Calculated properties

PBEsol ΔSCF on r²SCAN+rVV10 geometries gives an O atom (bonded to C, and to Si of the surface) of intact adsorbed acetic acid on Si-terminated bare CoSi2(111) surface (outermost trilayer Si-Co-Si) (θ = 0.91 nm⁻²) (remark: not checked against measurements; at best metastable, as a reacted form is lower) a chemical shift of the oxygen 1s binding energy relative to oxygen bonded to carbon in AcOH vapour, corrected by adding the work function of the adsorbate-free surface of 0.05 eV.
r²SCAN ΔSCF on r²SCAN+rVV10 geometries gives an O atom (in CHO2; bonded to C; accepting an H bond from O) of reacted HCOOH (split into CHO2 (on Al) and H (on O)) on bare (0001) surface of α-Al2O3 (θ = 0.73 nm⁻²) (remark: not checked against measurements; other products may be lower) an O 1s binding energy shift relative to O bonded to C in gas-phase HCOOH of -2.03 eV, an initial-state O 1s chemical shift referenced to C-bonded O in the free HCOOH molecule of -0.61 eV and a screening contribution to the O 1s binding energy shift with respect to O bound to C in gaseous HCOOH of -1.42 eV.